Simulation summary

Within PET-OMat-S (machine-learned potential), barium hafnium antimonide (BaHfSb$_{2}$) (No. 139) is found to have a polycrystalline shear modulus in the Voigt-Reuss-Hill approximation of 18.25 GPa and an E$_{VRH}$ of 47.50 GPa.
Within PET-OMAD-S (machine-learned potential), yttrium gallium aluminum nitride (Y$_{2}$Ga$_{3}$AlN$_{6}$) (No. 8) is found to have a polycrystalline shear modulus in the Voigt-Reuss-Hill approximation of 59.14 GPa, an E$_{VRH}$ of 157.0 GPa, a Hill-averaged Poisson ratio of 0.327, a longitudinal wave velocity of the polycrystalline aggregate of 6.603 km/s, a polycrystalline transverse sound velocity of 3.345 km/s and a Debye temperature from elastic constants of 474.3 K.
Within MACE-MPA-0 (machine-learned potential), scandium gallium nitride (Sc$_{3}$GaN$_{4}$) (No. 12) is found to have a polycrystalline shear modulus in the Voigt-Reuss-Hill approximation of 121.2 GPa, an E$_{VRH}$ of 302.1 GPa, a Hill-averaged Poisson ratio of 0.247, a longitudinal wave velocity of the polycrystalline aggregate of 8.576 km/s, a polycrystalline transverse sound velocity of 4.973 km/s and a Debye temperature from elastic constants of 737.9 K.
zirconium tin telluride (ZrSnTe) (No. 129) (on the lattice of ZrGeTe) was studied in MACE-MPA-0 (machine-learned potential), where its polycrystalline shear modulus in the Voigt-Reuss-Hill approximation equals 83.79 GPa, its E$_{VRH}$ equals 215.7 GPa, its second-order elastic constant C$_{11}$ equals 269.4 GPa, its second-order elastic constant C$_{12}$ equals 186.3 GPa, its second-order elastic constant C$_{13}$ equals 94.81 GPa and its second-order elastic constant C$_{33}$ equals 250.3 GPa.
Within MACE-MPA-0 (machine-learned potential), PdPt3Si4 (I4mm) is found to have a polycrystalline shear modulus in the Voigt-Reuss-Hill approximation of 68.84 GPa, an E$_{VRH}$ of 183.5 GPa, a second-order elastic constant C$_{11}$ of 265.0 GPa, a second-order elastic constant C$_{12}$ of 112.8 GPa, a second-order elastic constant C$_{13}$ of 132.2 GPa and a second-order elastic constant C$_{33}$ of 400.9 GPa.
Nb2V3Mo3 (Pmm2) was studied in PET-OMat-S (machine-learned potential), where its polycrystalline shear modulus in the Voigt-Reuss-Hill approximation equals 43.64 GPa and its E$_{VRH}$ equals 122.1 GPa.
RuCuAl intermetallic (No. 216) was studied in PET-OMat-S (machine-learned potential), where its polycrystalline shear modulus in the Voigt-Reuss-Hill approximation equals 10.28 GPa, its E$_{VRH}$ equals 30.15 GPa, its second-order elastic constant C$_{11}$ equals 157.6 GPa, its second-order elastic constant C$_{12}$ equals 144.8 GPa, its second-order elastic constant C$_{44}$ equals 14.14 GPa and its Hill-averaged Poisson ratio equals 0.466.
zinc cadmium tin oxide (ZnCdSn$_{2}$O$_{6}$) (No. 146) was studied in MACE-MPA-0 (machine-learned potential), where its polycrystalline shear modulus in the Voigt-Reuss-Hill approximation equals 35.56 GPa, its E$_{VRH}$ equals 97.70 GPa, its second-order elastic constant C$_{11}$ equals 248.1 GPa, its second-order elastic constant C$_{12}$ equals 124.5 GPa, its second-order elastic constant C$_{13}$ equals 74.88 GPa and its second-order elastic constant C$_{33}$ equals 162.1 GPa.
BaSrTiSnO$_{6}$ (No. 131) was studied in rigid-ion Morse (force field), where its polycrystalline shear modulus in the Voigt-Reuss-Hill approximation equals 89.13 GPa, its E$_{VRH}$ equals 225.5 GPa, its highest phonon frequency at q = 0 for the cell used in the calculation equals 834.1 cm^-1, its Hill-averaged Poisson ratio equals 0.265, its longitudinal wave velocity of the polycrystalline aggregate equals 6.708 km/s and its polycrystalline transverse sound velocity equals 3.793 km/s.
Within MACE-MPA-0 (machine-learned potential), RuCoNiAl$_{3}$ intermetallic (No. 99) is found to have a polycrystalline shear modulus in the Voigt-Reuss-Hill approximation of 100.5 GPa, an E$_{VRH}$ of 253.7 GPa, a second-order elastic constant C$_{11}$ of 284.1 GPa, a second-order elastic constant C$_{12}$ of 132.0 GPa, a second-order elastic constant C$_{13}$ of 117.4 GPa and a second-order elastic constant C$_{33}$ of 302.2 GPa.
WN (P63mc) was studied in SevenNet-0 (machine-learned potential), where its polycrystalline shear modulus in the Voigt-Reuss-Hill approximation equals 40.93 GPa, its E$_{VRH}$ equals 117.3 GPa, its second-order elastic constant C$_{11}$ equals 367.6 GPa, its second-order elastic constant C$_{12}$ equals 226.5 GPa, its second-order elastic constant C$_{13}$ equals 218.9 GPa and its second-order elastic constant C$_{33}$ equals 644.4 GPa. Measurements on WN (phase not stated) find a Young's modulus of 390 GPa (single crystal).
Within PET-OMat-S (machine-learned potential), HfTiW2Si4 (Pm) is found to have a polycrystalline shear modulus in the Voigt-Reuss-Hill approximation of 90.11 GPa, an E$_{VRH}$ of 232.7 GPa, a Hill-averaged Poisson ratio of 0.291, a longitudinal wave velocity of the polycrystalline aggregate of 5.600 km/s, a polycrystalline transverse sound velocity of 3.041 km/s and a Debye temperature from elastic constants of 409.1 K.
NaBaTiBiO6 (F-43m, No. 216) was studied in MACE-MPA-0 (machine-learned potential), where its polycrystalline shear modulus in the Voigt-Reuss-Hill approximation equals 74.21 GPa, its E$_{VRH}$ equals 186.3 GPa, its second-order elastic constant C$_{11}$ equals 247.8 GPa, its second-order elastic constant C$_{12}$ equals 66.15 GPa and its second-order elastic constant C$_{44}$ equals 64.82 GPa.
GaBP2 (P3m1) was studied in GGA-PBE, where its polycrystalline shear modulus in the Voigt-Reuss-Hill approximation equals 78.59 GPa, its E$_{VRH}$ equals 188.0 GPa, its second-order elastic constant C$_{11}$ equals 204.0 GPa, its second-order elastic constant C$_{12}$ equals 46.85 GPa and its second-order elastic constant C$_{13}$ equals 35.79 GPa.
Within GGA-PBEsol, Sn$_{3}$SSe$_{2}$ (No. 164) (on the lattice of Pb3SSe2) (remark: doubtful) is found to have a polycrystalline shear modulus in the Voigt-Reuss-Hill approximation of 28.24 GPa, an E$_{VRH}$ of 68.86 GPa, a second-order elastic constant C$_{11}$ of 76.36 GPa, a second-order elastic constant C$_{12}$ of 19.31 GPa, a second-order elastic constant C$_{13}$ of 27.42 GPa and a second-order elastic constant C$_{33}$ of 66.93 GPa.
Within EAM (force field), AuPd intermetallic (No. 123) (on the lattice of AuCu) is found to have a polycrystalline shear modulus in the Voigt-Reuss-Hill approximation of 60.03 GPa, an E$_{VRH}$ of 168.3 GPa, a second-order elastic constant C$_{11}$ of 362.9 GPa, a second-order elastic constant C$_{12}$ of 214.2 GPa, a second-order elastic constant C$_{13}$ of 273.6 GPa and a second-order elastic constant C$_{33}$ of 319.8 GPa.
SiCO$_{4}$ (No. 3) was studied in SevenNet-0 (machine-learned potential), where its polycrystalline shear modulus in the Voigt-Reuss-Hill approximation equals 66.97 GPa, its E$_{VRH}$ equals 161.1 GPa, its Hill-averaged Poisson ratio equals 0.203, its longitudinal wave velocity of the polycrystalline aggregate equals 7.867 km/s, its polycrystalline transverse sound velocity equals 4.803 km/s and its Debye temperature from elastic constants equals 734.9 K.
Within PET-OMat-S (machine-learned potential), RbSn2AsBr2 (P-6m2) (constrained to the RbPb2AsBr2 lattice) is found to have a polycrystalline shear modulus in the Voigt-Reuss-Hill approximation of 9.05 GPa, an E$_{VRH}$ of 23.76 GPa, a second-order elastic constant C$_{11}$ of 30.08 GPa, a second-order elastic constant C$_{12}$ of 16.12 GPa, a second-order elastic constant C$_{13}$ of 13.28 GPa and a second-order elastic constant C$_{33}$ of 46.72 GPa.
Within PET-OMAD-S (machine-learned potential), lithium niobium tantalum selenide (Li$_{2}$NbTaSe$_{6}$) (No. 148) is found to have a polycrystalline shear modulus in the Voigt-Reuss-Hill approximation of 34.06 GPa, an E$_{VRH}$ of 82.06 GPa, a second-order elastic constant C$_{11}$ of 81.97 GPa, a second-order elastic constant C$_{12}$ of 7.32 GPa, a second-order elastic constant C$_{13}$ of 38.27 GPa and a second-order elastic constant C$_{33}$ of 104.8 GPa.
Within PET-OMat-S (machine-learned potential), HfWN2 (P-6m2) is found to have a polycrystalline shear modulus in the Voigt-Reuss-Hill approximation of 140.4 GPa, an E$_{VRH}$ of 366.1 GPa, a second-order elastic constant C$_{11}$ of 479.1 GPa, a second-order elastic constant C$_{12}$ of 188.0 GPa, a second-order elastic constant C$_{13}$ of 245.0 GPa and a second-order elastic constant C$_{33}$ of 489.8 GPa.
niobium titanium nitride (Nb$_{2}$TiN$_{3}$) (No. 10) was studied in PET-OMat-S (machine-learned potential), where its polycrystalline shear modulus in the Voigt-Reuss-Hill approximation equals 95.51 GPa, its E$_{VRH}$ equals 256.3 GPa, its Hill-averaged Poisson ratio equals 0.342, its longitudinal wave velocity of the polycrystalline aggregate equals 7.430 km/s, its polycrystalline transverse sound velocity equals 3.642 km/s and its Debye temperature from elastic constants equals 554.4 K.
Within PET-OMat-S (machine-learned potential), TaAs (tantalum arsenide) (No. 109) is found to have a polycrystalline shear modulus in the Voigt-Reuss-Hill approximation of 94.70 GPa, an E$_{VRH}$ of 240.7 GPa, a second-order elastic constant C$_{11}$ of 278.7 GPa, a second-order elastic constant C$_{12}$ of 155.9 GPa, a second-order elastic constant C$_{13}$ of 118.6 GPa and a second-order elastic constant C$_{33}$ of 242.3 GPa.
tantalum molybdenum silicide (Ta$_{3}$MoSi$_{4}$) (No. 6) was studied in PET-OMat-S (machine-learned potential), where its polycrystalline shear modulus in the Voigt-Reuss-Hill approximation equals 99.06 GPa and its E$_{VRH}$ equals 255.9 GPa.
YBaO3 (Imma) was studied in SevenNet-l3i5 (machine-learned potential), where its polycrystalline shear modulus in the Voigt-Reuss-Hill approximation equals 34.35 GPa, its E$_{VRH}$ equals 91.86 GPa, its Hill-averaged Poisson ratio equals 0.337, its longitudinal wave velocity of the polycrystalline aggregate equals 5.164 km/s, its polycrystalline transverse sound velocity equals 2.560 km/s and its Debye temperature from elastic constants equals 330.3 K.